Computed values

formula, space group, method, result
In3GaP3Sb, Cm, DFT-PBEsol, volume per atom 26.0 Å3/atom
tetragonal Al6GaSb7, "I-4m2, No. 119", mTASK, calculated direct band gap 1.890 eV